Relaxed structures from a DFT study of the reaction OH* + MeOH → OMe* + H2O (surface group's replacement) on hydroxylated anatase TiO2(001), with 4.7 terminal OH per nm²

They can include metastable forms and reference structures, such as a clean host or a free molecule. Learned potentials proposed many of the starting structures, and made any amorphous part.

A slab (CH16O79Ti36), relaxed in r2SCAN+rVV10 with the first 63 atoms held:
132
Lattice="11.3252 0 0 0 11.3252 0 0 0 27.5" pbc="T T F"
H 8.209 0.358 6
H 1.219 0.565 6.51
H 5.074 3.08 6.616
O 7.602 0.597 6.709
H 11.316 2.146 6.725
O 0.296 0.587 6.818
O 3.492 0.589 6.821
H 3.692 1.567 6.768
H 7.426 2.144 6.76
O 11.254 3.138 6.788
O 4.137 3.077 6.883
O 7.269 3.125 6.881
O 0.017 5.879 7.621
O 3.733 5.895 7.627
O 7.56 5.909 7.598
O 11.28 9.149 7.622
O 3.805 9.166 7.598
O 7.571 9.197 7.658
Ti 11.31 4.165 8.206
Ti 3.755 10.856 8.22
Ti 7.536 10.867 8.233
Ti 3.772 4.221 8.28
Ti 7.527 4.213 8.252
Ti 11.322 10.812 8.269
Ti -0.001 7.499 8.414
Ti 3.772 7.538 8.405
Ti 7.549 7.511 8.417
O 5.666 11.151 8.643
O 1.909 3.917 8.657
O 9.411 4.004 8.693
O 9.453 11.131 8.65
O 5.644 4.198 8.778
O 5.663 7.532 8.775
O 9.434 7.519 8.785
O 1.884 7.566 8.78
O 1.871 10.9 8.752
O 3.765 3.738 10.233
O 7.541 3.722 10.218
O 11.323 3.737 10.187
O 7.551 11.246 10.197
O 11.315 11.25 10.237
O 3.781 11.277 10.204
O 3.774 7.502 10.328
O 7.546 7.479 10.333
O 11.324 7.494 10.337
Ti 1.874 3.714 10.639
Ti 9.431 3.734 10.633
Ti 5.655 11.305 10.639
Ti 9.438 11.298 10.65
Ti 5.659 3.75 10.664
Ti 1.887 7.501 10.727
Ti 5.658 7.518 10.728
Ti 9.437 7.509 10.728
Ti 1.89 11.271 10.658
O 1.876 1.839 11.058
O 5.665 1.846 11.059
O 9.434 1.844 11.06
O 1.883 5.615 11.093
O 5.657 5.631 11.125
O 9.435 5.617 11.103
O 1.894 9.389 11.119
O 5.66 9.404 11.093
O 9.427 9.398 11.096
O 5.652 11.296 12.627
O 9.425 11.286 12.621
O 1.884 3.721 12.671
O 5.655 3.725 12.692
O 9.429 3.721 12.683
O 1.876 7.513 12.666
O 5.658 7.517 12.695
O 9.436 7.506 12.691
O 1.89 11.294 12.656
Ti 1.88 9.415 13.038
Ti 5.658 9.414 13.03
Ti 9.428 9.407 13.03
Ti 5.66 1.844 13.106
Ti 9.418 1.846 13.083
Ti 1.882 1.862 13.1
Ti 1.879 5.615 13.092
Ti 5.664 5.595 13.123
Ti 9.438 5.589 13.127
O 3.767 9.403 13.428
O 7.544 9.399 13.424
O 11.318 9.398 13.43
O 7.544 1.826 13.512
O 11.324 1.806 13.519
O 3.773 5.616 13.528
O 11.324 5.59 13.541
O 3.764 1.82 13.556
O 7.541 5.617 13.576
O 9.429 1.546 15.017
O 1.893 6.07 14.979
O 1.882 9.411 14.991
O 5.656 9.449 14.974
O 9.428 9.443 14.98
O 5.675 1.606 15.058
O 1.862 1.735 15.1
O 5.625 5.807 15.108
O 9.456 5.84 15.079
Ti 3.77 9.426 15.344
Ti 7.541 9.389 15.349
Ti 11.315 9.409 15.349
Ti 0 1.416 15.483
Ti 3.775 1.438 15.529
Ti 7.561 1.371 15.507
Ti 7.553 6.045 15.549
Ti 0.015 6.094 15.512
Ti 3.764 6.109 15.477
O 3.808 7.784 16.124
O 7.532 7.76 16.13
O 11.292 7.79 16.149
O 0.014 11.076 16.115
O 3.752 11.078 16.129
O 7.525 11.032 16.153
O 11.029 2.541 16.925
O 0.313 5.03 16.905
O 3.382 4.98 16.89
O 7.683 2.434 16.964
O 3.859 2.467 16.996
H 3.711 3.46 16.99
H 7.673 4.008 16.976
H 0.102 4.054 16.976
O 7.583 5.004 16.963
H 2.436 5.006 17.132
H 10.122 2.518 17.268
H 6.996 2.303 17.73
H 5.097 2.22 18.189
O 5.908 2.242 18.745
H 5.745 4.325 18.897
C 5.857 3.442 19.53
H 6.796 3.511 20.076
H 5.031 3.387 20.241

A slab (CH16O79Ti36), relaxed in r2SCAN+rVV10 with the first 63 atoms held:
132
Lattice="11.3252 0 0 0 11.3252 0 0 0 27.5" pbc="T T F"
H 8.209 0.358 6
H 1.219 0.565 6.51
H 5.074 3.08 6.616
O 7.602 0.597 6.709
H 11.316 2.146 6.725
O 0.296 0.587 6.818
O 3.492 0.589 6.821
H 3.692 1.567 6.768
H 7.426 2.144 6.76
O 11.254 3.138 6.788
O 4.137 3.077 6.883
O 7.269 3.125 6.881
O 0.017 5.879 7.621
O 3.733 5.895 7.627
O 7.56 5.909 7.598
O 11.28 9.149 7.622
O 3.805 9.166 7.598
O 7.571 9.197 7.658
Ti 11.31 4.165 8.206
Ti 3.755 10.856 8.22
Ti 7.536 10.867 8.233
Ti 3.772 4.221 8.28
Ti 7.527 4.213 8.252
Ti 11.322 10.812 8.269
Ti -0.001 7.499 8.414
Ti 3.772 7.538 8.405
Ti 7.549 7.511 8.417
O 5.666 11.151 8.643
O 1.909 3.917 8.657
O 9.411 4.004 8.693
O 9.453 11.131 8.65
O 5.644 4.198 8.778
O 5.663 7.532 8.775
O 9.434 7.519 8.785
O 1.884 7.566 8.78
O 1.871 10.9 8.752
O 3.765 3.738 10.233
O 7.541 3.722 10.218
O 11.323 3.737 10.187
O 7.551 11.246 10.197
O 11.315 11.25 10.237
O 3.781 11.277 10.204
O 3.774 7.502 10.328
O 7.546 7.479 10.333
O 11.324 7.494 10.337
Ti 1.874 3.714 10.639
Ti 9.431 3.734 10.633
Ti 5.655 11.305 10.639
Ti 9.438 11.298 10.65
Ti 5.659 3.75 10.664
Ti 1.887 7.501 10.727
Ti 5.658 7.518 10.728
Ti 9.437 7.509 10.728
Ti 1.89 11.271 10.658
O 1.876 1.839 11.058
O 5.665 1.846 11.059
O 9.434 1.844 11.06
O 1.883 5.615 11.093
O 5.657 5.631 11.125
O 9.435 5.617 11.103
O 1.894 9.389 11.119
O 5.66 9.404 11.093
O 9.427 9.398 11.096
O 5.646 11.3 12.632
O 9.427 11.286 12.617
O 1.866 3.721 12.67
O 5.659 3.728 12.695
O 9.439 3.718 12.682
O 1.883 7.5 12.689
O 5.649 7.53 12.673
O 9.435 7.506 12.694
O 1.896 11.29 12.655
Ti 1.882 9.409 13.04
Ti 5.649 9.422 13.029
Ti 9.431 9.404 13.027
Ti 9.437 1.837 13.086
Ti 1.888 1.86 13.095
Ti 5.654 1.857 13.11
Ti 1.878 5.602 13.124
Ti 5.645 5.617 13.107
Ti 9.442 5.579 13.116
O 3.77 9.391 13.433
O 7.542 9.409 13.423
O 11.32 9.396 13.423
O 0.001 1.804 13.518
O 3.761 1.831 13.544
O 7.544 1.826 13.53
O 3.768 5.592 13.546
O 7.549 5.626 13.526
O 11.312 5.612 13.567
O 9.44 1.515 15.008
O 5.667 6.029 15.007
O 1.881 9.423 14.988
O 5.659 9.431 14.982
O 9.43 9.47 14.974
O 5.662 1.639 15.07
O 1.865 1.713 15.099
O 9.406 5.775 15.103
O 1.893 5.885 15.06
Ti 7.545 9.419 15.338
Ti 11.318 9.399 15.343
Ti 3.769 9.406 15.353
Ti 3.757 1.427 15.533
Ti 7.558 1.399 15.497
Ti 11.324 1.396 15.493
Ti 3.775 6.092 15.518
Ti 7.548 6.094 15.469
Ti 0.002 6.055 15.553
O 7.584 7.774 16.108
O 11.285 7.774 16.125
O 0.019 11.058 16.128
O 3.773 11.072 16.132
O 3.764 7.796 16.16
O 7.52 11.056 16.154
O 11.031 2.496 16.943
O 7.228 4.95 16.889
O 3.958 5.013 16.898
O 7.723 2.441 16.965
O 3.828 2.466 17.005
H 7.61 3.439 16.963
H 3.83 4.02 16.99
O 0.062 5.051 16.987
H 0.03 4.06 17.06
H 6.302 4.978 17.185
H 10.123 2.463 17.285
H 4.505 2.197 17.721
H 6.477 1.977 18.177
H 5.681 11.082 18.232
O 5.655 1.802 18.678
C 5.652 0.431 19.092
H 6.506 0.23 19.742
H 4.733 0.266 19.65

A slab (CH16O79Ti36), relaxed in r2SCAN+rVV10 with the first 63 atoms held:
132
Lattice="11.3252 0 0 0 11.3252 0 0 0 27.5" pbc="T T F"
H 8.209 0.358 6
H 1.219 0.565 6.51
H 5.074 3.08 6.616
O 7.602 0.597 6.709
H 11.316 2.146 6.725
O 0.296 0.587 6.818
O 3.492 0.589 6.821
H 3.692 1.567 6.768
H 7.426 2.144 6.76
O 11.254 3.138 6.788
O 4.137 3.077 6.883
O 7.269 3.125 6.881
O 0.017 5.879 7.621
O 3.733 5.895 7.627
O 7.56 5.909 7.598
O 11.28 9.149 7.622
O 3.805 9.166 7.598
O 7.571 9.197 7.658
Ti 11.31 4.165 8.206
Ti 3.755 10.856 8.22
Ti 7.536 10.867 8.233
Ti 3.772 4.221 8.28
Ti 7.527 4.213 8.252
Ti 11.322 10.812 8.269
Ti -0.001 7.499 8.414
Ti 3.772 7.538 8.405
Ti 7.549 7.511 8.417
O 5.666 11.151 8.643
O 1.909 3.917 8.657
O 9.411 4.004 8.693
O 9.453 11.131 8.65
O 5.644 4.198 8.778
O 5.663 7.532 8.775
O 9.434 7.519 8.785
O 1.884 7.566 8.78
O 1.871 10.9 8.752
O 3.765 3.738 10.233
O 7.541 3.722 10.218
O 11.323 3.737 10.187
O 7.551 11.246 10.197
O 11.315 11.25 10.237
O 3.781 11.277 10.204
O 3.774 7.502 10.328
O 7.546 7.479 10.333
O 11.324 7.494 10.337
Ti 1.874 3.714 10.639
Ti 9.431 3.734 10.633
Ti 5.655 11.305 10.639
Ti 9.438 11.298 10.65
Ti 5.659 3.75 10.664
Ti 1.887 7.501 10.727
Ti 5.658 7.518 10.728
Ti 9.437 7.509 10.728
Ti 1.89 11.271 10.658
O 1.876 1.839 11.058
O 5.665 1.846 11.059
O 9.434 1.844 11.06
O 1.883 5.615 11.093
O 5.657 5.631 11.125
O 9.435 5.617 11.103
O 1.894 9.389 11.119
O 5.66 9.404 11.093
O 9.427 9.398 11.096
O 5.643 11.29 12.614
O 9.429 11.293 12.634
O 1.863 3.717 12.671
O 5.664 3.721 12.695
O 9.442 3.722 12.68
O 1.895 7.506 12.686
O 5.652 7.521 12.691
O 9.43 7.511 12.682
O 1.888 11.293 12.653
Ti 1.888 9.41 13.038
Ti 5.651 9.412 13.03
Ti 9.425 9.413 13.026
Ti 5.649 1.839 13.086
Ti 1.885 1.858 13.1
Ti 9.424 1.863 13.089
Ti 1.895 5.602 13.117
Ti 5.664 5.599 13.125
Ti 9.435 5.602 13.12
O 3.769 9.41 13.438
O 7.54 9.398 13.422
O 11.32 9.387 13.42
O 3.756 1.833 13.541
O 7.548 1.805 13.503
O 11.31 1.789 13.537
O 0.004 5.607 13.548
O 3.777 5.593 13.542
O 7.551 5.603 13.558
O 5.668 1.516 15.004
O 1.895 5.929 15.047
O 9.45 5.91 15.048
O 9.432 9.436 14.972
O 1.876 9.46 14.989
O 5.655 9.469 14.984
O 1.863 1.725 15.095
O 9.41 1.711 15.086
O 5.657 5.897 15.067
Ti 7.541 9.406 15.344
Ti 11.316 9.419 15.33
Ti 3.768 9.445 15.36
Ti 0.001 1.438 15.496
Ti 3.778 1.439 15.529
Ti 7.542 1.394 15.475
Ti 0.002 6.101 15.508
Ti 3.788 6.111 15.518
Ti 7.559 6.082 15.537
O 0.004 7.797 16.127
O 3.761 7.803 16.134
O 7.545 7.795 16.143
O 7.578 11.064 16.131
O 11.288 11.1 16.096
O 3.739 11.079 16.164
O 3.986 2.507 16.922
O 7.298 2.489 16.948
O 11.225 2.512 17.018
H 3.928 3.513 16.951
H 7.553 4.055 17.01
H 11.301 4.066 16.985
O 3.749 5.04 16.956
O 7.6 5.048 16.95
O 0.046 5.066 16.968
H 6.397 2.445 17.308
H 10.502 2.306 17.623
H 3.086 5.206 17.731
H 1.223 5.333 18.227
H 1.975 3.21 18.845
O 2.032 5.303 18.786
C 2.007 4.071 19.518
H 2.919 4.03 20.109
H 1.144 4.049 20.187

A slab (CH16O79Ti36), relaxed in r2SCAN+rVV10 with the first 63 atoms held:
132
Lattice="11.3252 0 0 0 11.3252 0 0 0 27.5" pbc="T T F"
H 8.209 0.358 6
H 1.219 0.565 6.51
H 5.074 3.08 6.616
O 7.602 0.597 6.709
H 11.316 2.146 6.725
O 0.296 0.587 6.818
O 3.492 0.589 6.821
H 3.692 1.567 6.768
H 7.426 2.144 6.76
O 11.254 3.138 6.788
O 4.137 3.077 6.883
O 7.269 3.125 6.881
O 0.017 5.879 7.621
O 3.733 5.895 7.627
O 7.56 5.909 7.598
O 11.28 9.149 7.622
O 3.805 9.166 7.598
O 7.571 9.197 7.658
Ti 11.31 4.165 8.206
Ti 3.755 10.856 8.22
Ti 7.536 10.867 8.233
Ti 3.772 4.221 8.28
Ti 7.527 4.213 8.252
Ti 11.322 10.812 8.269
Ti -0.001 7.499 8.414
Ti 3.772 7.538 8.405
Ti 7.549 7.511 8.417
O 9.453 11.131 8.65
O 5.666 11.151 8.643
O 1.91 3.917 8.657
O 9.411 4.004 8.693
O 5.644 4.198 8.778
O 5.663 7.532 8.775
O 9.434 7.519 8.785
O 1.884 7.566 8.78
O 1.871 10.9 8.752
O 3.765 3.738 10.233
O 7.541 3.722 10.218
O 11.323 3.737 10.187
O 7.551 11.246 10.197
O 11.315 11.25 10.237
O 3.781 11.277 10.204
O 3.774 7.502 10.328
O 7.546 7.479 10.333
O 11.324 7.494 10.337
Ti 1.874 3.714 10.639
Ti 9.431 3.734 10.633
Ti 5.655 11.305 10.639
Ti 9.438 11.298 10.65
Ti 5.659 3.75 10.664
Ti 1.887 7.501 10.727
Ti 5.658 7.518 10.728
Ti 9.437 7.51 10.728
Ti 1.89 11.271 10.658
O 1.876 1.839 11.058
O 5.665 1.846 11.06
O 9.434 1.844 11.06
O 1.883 5.615 11.093
O 5.657 5.632 11.125
O 9.435 5.617 11.103
O 1.894 9.389 11.119
O 5.66 9.404 11.093
O 9.427 9.398 11.096
O 5.653 11.295 12.627
O 9.426 11.286 12.622
O 1.884 3.721 12.671
O 5.655 3.724 12.692
O 9.431 3.72 12.683
O 1.877 7.514 12.665
O 5.658 7.516 12.695
O 9.437 7.505 12.691
O 1.892 11.294 12.656
Ti 1.88 9.415 13.038
Ti 5.658 9.415 13.03
Ti 9.429 9.407 13.029
Ti 5.661 1.845 13.106
Ti 9.42 1.847 13.083
Ti 1.884 1.863 13.101
Ti 1.879 5.616 13.091
Ti 5.663 5.596 13.125
Ti 9.438 5.59 13.128
O 3.768 9.4 13.429
O 7.544 9.394 13.424
O 11.319 9.396 13.431
O 0 1.806 13.522
O 7.545 1.826 13.511
O 0 5.588 13.541
O 3.772 5.612 13.529
O 3.764 1.821 13.558
O 7.542 5.613 13.576
O 9.43 1.548 15.018
O 1.893 6.086 14.974
O 1.883 9.418 14.992
O 9.428 9.449 14.979
O 5.656 9.452 14.976
O 5.676 1.602 15.058
O 1.863 1.735 15.103
O 5.625 5.814 15.105
O 9.458 5.845 15.078
Ti 3.769 9.426 15.344
Ti 7.543 9.384 15.348
Ti 11.316 9.411 15.35
Ti 0.001 1.419 15.486
Ti 3.776 1.44 15.533
Ti 7.563 1.368 15.504
Ti 0.016 6.098 15.51
Ti 3.763 6.11 15.478
Ti 7.552 6.038 15.55
O 3.808 7.789 16.128
O 7.534 7.76 16.132
O 0.012 11.079 16.118
O 3.759 11.078 16.137
O 11.291 7.795 16.151
O 7.524 11.03 16.157
O 11.03 2.543 16.928
O 0.322 5.029 16.895
O 3.372 4.971 16.874
O 7.676 2.416 16.976
O 3.868 2.462 17.002
H 3.727 3.455 17.01
H 7.637 3.994 17.01
H 0.104 4.054 16.973
O 7.58 4.99 16.95
H 2.426 4.993 17.115
H 10.124 2.523 17.275
H 7.01 2.17 17.726
H 5.091 2.09 18.198
H 5.597 11.156 18.246
O 5.903 1.852 18.697
C 5.803 0.482 19.099
H 6.757 0.203 19.541
H 5.015 0.367 19.846

A slab (CH14O78Ti36), relaxed in r2SCAN+rVV10 with the first 63 atoms held:
129
Lattice="11.3252 0 0 0 11.3252 0 0 0 27.5" pbc="T T F"
H 8.209 0.358 6
H 1.219 0.565 6.51
H 5.074 3.08 6.616
O 7.602 0.597 6.709
H 11.316 2.146 6.725
O 0.296 0.587 6.818
O 3.492 0.589 6.821
H 3.692 1.567 6.768
H 7.426 2.144 6.76
O 11.254 3.138 6.788
O 4.137 3.077 6.883
O 7.269 3.125 6.881
O 0.017 5.879 7.621
O 3.733 5.895 7.627
O 7.56 5.909 7.598
O 11.28 9.149 7.622
O 3.805 9.166 7.598
O 7.571 9.197 7.658
Ti 11.31 4.165 8.206
Ti 3.755 10.856 8.22
Ti 7.536 10.867 8.233
Ti 3.772 4.221 8.28
Ti 7.527 4.213 8.252
Ti 11.322 10.812 8.269
Ti -0.001 7.499 8.414
Ti 3.772 7.538 8.405
Ti 7.549 7.511 8.417
O 5.666 11.151 8.643
O 1.909 3.917 8.657
O 9.411 4.004 8.693
O 9.453 11.131 8.65
O 5.644 4.198 8.778
O 5.663 7.532 8.775
O 9.434 7.519 8.785
O 1.884 7.566 8.78
O 1.871 10.9 8.752
O 3.765 3.738 10.233
O 7.541 3.722 10.218
O 11.323 3.737 10.187
O 7.551 11.246 10.197
O 11.315 11.25 10.237
O 3.781 11.277 10.204
O 3.774 7.502 10.328
O 7.546 7.479 10.333
O 11.324 7.494 10.337
Ti 1.874 3.714 10.639
Ti 9.431 3.734 10.633
Ti 5.655 11.305 10.639
Ti 9.438 11.298 10.65
Ti 5.659 3.75 10.664
Ti 1.887 7.501 10.727
Ti 5.658 7.518 10.728
Ti 9.437 7.509 10.728
Ti 1.89 11.271 10.658
O 1.876 1.839 11.058
O 5.665 1.846 11.059
O 9.434 1.844 11.06
O 1.883 5.615 11.093
O 5.657 5.631 11.125
O 9.435 5.617 11.103
O 1.894 9.389 11.119
O 5.66 9.404 11.093
O 9.427 9.398 11.096
O 5.653 11.3 12.627
O 9.431 11.281 12.606
O 1.885 3.728 12.673
O 5.657 3.731 12.692
O 9.425 3.724 12.682
O 1.873 7.512 12.669
O 5.659 7.521 12.697
O 9.432 7.505 12.696
O 1.89 11.294 12.657
Ti 1.881 9.416 13.04
Ti 5.655 9.419 13.031
Ti 9.432 9.403 13.031
Ti 5.657 1.846 13.112
Ti 9.432 1.83 13.077
Ti 1.891 1.863 13.105
Ti 1.876 5.615 13.096
Ti 5.655 5.597 13.119
Ti 9.433 5.577 13.12
O 3.768 9.424 13.429
O 7.545 9.441 13.426
O 11.318 9.417 13.433
O 0.003 1.832 13.507
O 7.551 1.85 13.524
O 3.773 5.634 13.53
O 3.769 1.84 13.556
O 7.538 5.645 13.562
O 11.309 5.605 13.551
O 9.448 1.39 14.961
O 5.681 1.587 15.049
O 1.888 6.031 14.993
O 1.883 9.355 14.99
O 5.658 9.428 14.975
O 9.428 9.409 14.983
O 1.858 1.686 15.086
O 5.633 5.774 15.126
O 9.43 5.751 15.116
Ti 7.543 9.416 15.346
Ti 3.769 9.421 15.351
Ti 11.318 9.383 15.355
Ti 3.782 1.43 15.542
Ti 7.568 1.384 15.491
Ti 11.32 1.372 15.464
Ti 0.009 6.059 15.528
Ti 3.762 6.099 15.491
Ti 7.555 6.052 15.529
O 7.519 7.734 16.102
O 3.823 7.767 16.134
O 0.038 11.03 16.13
O 3.746 11.048 16.14
O 11.274 7.75 16.151
O 7.534 11.024 16.166
O 7.839 2.503 16.841
O 10.943 2.528 16.849
H 7.716 3.492 16.926
O 0.305 5.002 16.93
O 3.388 5.003 16.929
O 3.84 2.473 16.951
H 3.722 3.462 17.01
H 0.083 4.028 16.976
O 7.479 5.029 17.045
H 10.002 2.528 17.102
H 2.443 5.009 17.17
H 5.827 4.445 18.138
H 6.123 6.202 18.105
C 6.597 5.219 18.153
H 7.178 5.143 19.074

A slab (CH14O78Ti36), relaxed in r2SCAN+rVV10 with the first 63 atoms held:
129
Lattice="11.3252 0 0 0 11.3252 0 0 0 27.5" pbc="T T F"
H 8.209 0.358 6
H 1.219 0.565 6.51
H 5.074 3.08 6.616
O 7.602 0.597 6.709
H 11.316 2.146 6.725
O 0.296 0.587 6.818
O 3.492 0.589 6.821
H 3.692 1.567 6.768
H 7.426 2.144 6.76
O 11.254 3.138 6.788
O 4.137 3.077 6.883
O 7.269 3.125 6.881
O 0.017 5.879 7.621
O 3.733 5.895 7.627
O 7.56 5.909 7.598
O 11.28 9.149 7.622
O 3.805 9.166 7.598
O 7.571 9.197 7.658
Ti 11.31 4.165 8.206
Ti 3.755 10.856 8.22
Ti 7.536 10.867 8.233
Ti 3.772 4.221 8.28
Ti 7.527 4.213 8.252
Ti 11.322 10.812 8.269
Ti -0.001 7.499 8.414
Ti 3.772 7.538 8.405
Ti 7.549 7.511 8.417
O 5.666 11.151 8.643
O 1.909 3.917 8.657
O 9.411 4.004 8.693
O 9.453 11.131 8.65
O 5.644 4.198 8.778
O 5.663 7.532 8.775
O 9.434 7.519 8.785
O 1.884 7.566 8.78
O 1.871 10.9 8.752
O 3.765 3.738 10.233
O 7.541 3.722 10.218
O 11.323 3.737 10.187
O 7.551 11.246 10.197
O 11.315 11.25 10.237
O 3.781 11.277 10.204
O 3.774 7.502 10.328
O 7.546 7.479 10.333
O 11.324 7.494 10.337
Ti 1.874 3.714 10.639
Ti 9.431 3.734 10.633
Ti 5.655 11.305 10.639
Ti 9.438 11.298 10.65
Ti 5.659 3.75 10.664
Ti 1.887 7.501 10.727
Ti 5.658 7.518 10.728
Ti 9.437 7.509 10.728
Ti 1.89 11.271 10.658
O 1.876 1.839 11.058
O 5.665 1.846 11.059
O 9.434 1.844 11.06
O 1.883 5.615 11.093
O 5.657 5.631 11.125
O 9.435 5.617 11.103
O 1.894 9.389 11.119
O 5.66 9.404 11.093
O 9.427 9.398 11.096
O 5.654 11.3 12.627
O 9.432 11.281 12.606
O 1.886 3.729 12.673
O 5.657 3.731 12.691
O 9.425 3.724 12.682
O 1.872 7.511 12.67
O 5.66 7.521 12.697
O 9.433 7.504 12.696
O 1.89 11.294 12.657
Ti 1.882 9.416 13.04
Ti 5.656 9.42 13.031
Ti 9.432 9.402 13.031
Ti 5.662 1.847 13.111
Ti 9.436 1.83 13.076
Ti 1.895 1.863 13.104
Ti 1.875 5.614 13.097
Ti 5.655 5.597 13.119
Ti 9.433 5.577 13.12
O 3.769 9.423 13.429
O 7.546 9.441 13.426
O 11.318 9.416 13.433
O 0.003 1.832 13.505
O 7.551 1.849 13.522
O 3.773 5.634 13.531
O 3.768 1.839 13.555
O 7.539 5.643 13.563
O 11.31 5.604 13.553
O 9.449 1.393 14.961
O 5.681 1.597 15.049
O 1.889 6.03 14.994
O 1.883 9.358 14.99
O 5.658 9.431 14.975
O 9.428 9.412 14.983
O 1.858 1.693 15.086
O 5.634 5.776 15.125
O 9.429 5.756 15.116
Ti 3.769 9.424 15.35
Ti 7.543 9.419 15.346
Ti 11.319 9.386 15.355
Ti 3.782 1.435 15.542
Ti 7.568 1.388 15.49
Ti 11.32 1.376 15.464
Ti 0.009 6.062 15.529
Ti 3.762 6.101 15.491
Ti 7.556 6.055 15.53
O 7.52 7.738 16.102
O 3.823 7.77 16.133
O 0.039 11.034 16.13
O 3.746 11.052 16.137
O 11.274 7.753 16.151
O 7.533 11.028 16.164
O 7.841 2.507 16.841
O 10.942 2.531 16.849
H 7.717 3.496 16.925
O 0.3 5.007 16.933
O 3.396 5.006 16.931
O 3.841 2.474 16.953
H 3.727 3.463 17.013
H 0.08 4.032 16.978
O 7.48 5.033 17.046
H 10 2.532 17.1
H 2.452 5.015 17.179
H 6.08 6.183 18.074
H 5.873 4.418 18.186
C 6.604 5.228 18.157
H 7.199 5.222 19.072

A slab (CH14O78Ti36), relaxed in r2SCAN+rVV10 with the first 63 atoms held:
129
Lattice="11.3252 0 0 0 11.3252 0 0 0 27.5" pbc="T T F"
H 8.209 0.358 6
H 1.219 0.565 6.51
H 5.074 3.08 6.616
O 7.602 0.597 6.709
H 11.316 2.146 6.725
O 0.296 0.587 6.818
O 3.492 0.589 6.821
H 3.692 1.567 6.768
H 7.426 2.144 6.76
O 11.254 3.138 6.788
O 4.137 3.077 6.883
O 7.269 3.125 6.881
O 0.017 5.879 7.621
O 3.733 5.895 7.627
O 7.56 5.909 7.598
O 11.28 9.149 7.622
O 3.805 9.166 7.598
O 7.571 9.197 7.658
Ti 11.31 4.165 8.206
Ti 3.755 10.856 8.22
Ti 7.536 10.867 8.233
Ti 3.772 4.221 8.28
Ti 7.527 4.213 8.252
Ti 11.322 10.812 8.269
Ti -0.001 7.499 8.414
Ti 3.772 7.538 8.405
Ti 7.549 7.511 8.417
O 5.666 11.151 8.643
O 1.909 3.917 8.657
O 9.411 4.004 8.693
O 9.453 11.131 8.65
O 5.644 4.198 8.778
O 5.663 7.532 8.775
O 9.434 7.519 8.785
O 1.884 7.566 8.78
O 1.871 10.9 8.752
O 3.765 3.738 10.233
O 7.541 3.722 10.218
O 11.323 3.737 10.187
O 7.551 11.246 10.197
O 11.315 11.25 10.237
O 3.781 11.277 10.204
O 3.774 7.502 10.328
O 7.546 7.479 10.333
O 11.324 7.494 10.337
Ti 1.874 3.714 10.639
Ti 9.431 3.734 10.633
Ti 5.655 11.305 10.639
Ti 9.438 11.298 10.65
Ti 5.659 3.75 10.664
Ti 1.887 7.501 10.727
Ti 5.658 7.518 10.728
Ti 9.437 7.509 10.728
Ti 1.89 11.271 10.658
O 1.876 1.839 11.058
O 5.665 1.846 11.059
O 9.434 1.844 11.06
O 1.883 5.615 11.093
O 5.657 5.631 11.125
O 9.435 5.617 11.103
O 1.894 9.389 11.119
O 5.66 9.404 11.093
O 9.427 9.398 11.096
O 5.652 11.299 12.626
O 9.433 11.283 12.608
O 1.887 3.728 12.672
O 5.654 3.729 12.689
O 9.428 3.725 12.685
O 1.881 7.51 12.672
O 5.664 7.52 12.698
O 9.43 7.507 12.694
O 1.89 11.294 12.657
Ti 1.885 9.416 13.039
Ti 5.658 9.417 13.03
Ti 9.435 9.405 13.029
Ti 5.652 1.844 13.108
Ti 9.428 1.835 13.077
Ti 1.889 1.863 13.103
Ti 1.882 5.614 13.101
Ti 5.66 5.593 13.116
Ti 9.435 5.583 13.125
O 3.772 9.425 13.428
O 7.548 9.445 13.426
O 11.321 9.413 13.431
O 0.001 1.828 13.507
O 7.546 1.848 13.519
O 3.78 5.634 13.537
O 3.765 1.837 13.554
O 7.538 5.636 13.564
O 11.317 5.608 13.55
O 9.442 1.413 14.967
O 5.675 1.588 15.045
O 1.894 6.005 15.006
O 1.885 9.359 14.989
O 5.663 9.421 14.977
O 9.433 9.421 14.981
O 1.854 1.692 15.087
O 5.643 5.753 15.13
O 9.434 5.799 15.102
Ti 3.772 9.418 15.349
Ti 7.547 9.423 15.343
Ti 11.322 9.39 15.353
Ti 3.777 1.429 15.543
Ti 7.558 1.391 15.487
Ti 11.318 1.38 15.462
Ti 0.009 6.071 15.525
Ti 3.769 6.088 15.502
Ti 7.539 6.06 15.536
O 7.551 7.741 16.102
O 3.82 7.762 16.126
O 0.038 11.039 16.127
O 3.745 11.045 16.137
O 11.28 7.761 16.156
O 7.535 11.031 16.162
O 7.788 2.516 16.84
O 10.937 2.535 16.854
H 7.595 3.49 16.941
O 0.247 5.022 16.943
O 3.43 5 16.95
O 3.84 2.458 16.957
H 3.771 3.449 17.038
H 0.056 4.041 16.976
H 9.99 2.535 17.082
O 7.578 5.069 17.073
H 2.497 5.012 17.23
H 8.89 6.283 18.145
C 8.264 5.399 18.28
H 8.899 4.559 18.57
H 7.528 5.586 19.063
